Calculated properties

Q: What does r2SCAN+rVV10 give for HgCd2BeTe4 (Pc)?
A: The atomic volume is 31.0 Å³ per atom.

Task: estimate the PBE0 result for Zr2Cd3CaNa4O10 (P-1).
Answer: atomic volume 12.8 Å³ per atom

Task: estimate the r2SCAN+U+rVV10 result for SnCoNiO5 (Cc).
Answer: atomic volume 9.9 Å³ per atom

Task: estimate the r²SCAN result for PtBaTe2 (P4/mbm).
Answer: atomic volume 31.2 Å³ per atom